r²SCAN run on Nb2C (Fd-3m), (311) surface finished: surface energy per unit area = 2.65 J m⁻²
r²SCAN+D4 run on Po₂TeSe₆ (C2/m, #12) finished: rigidity modulus = 14 GPa, tensile modulus = 35 GPa
r²SCAN run on Ni5Ge (Cmme) finished: mass density = 9.32 g/cm3, energy relative to the most stable decomposition products = 41 meV/atom, cohesive energy per atom = 4.65 eV/atom, N(E_F) = 0.95 per eV per atom
r²SCAN run on TiAgLaO₄ (P4/nmm, #129) finished: mass density = 6.37 g/cm3, energy relative to the most stable decomposition products = 83 meV/atom, cohesive energy per atom = 6.07 eV/atom